DFT results

| formula | symmetry | system | functional | shortest Ar–Ar distance [Å] | minimum Ar–W nearest-neighbor distance [Å] | shortest W–W distance [Å] |
|---|---|---|---|---|---|---|
| W | Im-3m | randomly placed Ar atoms on W sites, 6.0 per 100 lattice sites | GGA-PBEsol | 2.51 | 2.42 | 2.48 |